Simulation summary

Crystal & Space group & Theory & Result \\
\hline
SrAl$_2$ZrO$_6$ & #44 & PBE0@PBE & calculated VBM–CBM gap 6.2 eV \\
AgCu$_2$I$_3$ & #119 & hybrid DFT (HSE06) & calculated lowest direct band-gap energy E$_{dir}$ 2.526 eV \\
magnesium tin nitride (MgSnN$_2$) & #122 & DFT (PBEsol) & effective mass of electrons 0.13 m0 \\
Cu$_6$GaPb & #25 & DFT (PBEsol) & V/N 14 Å^3/atom \\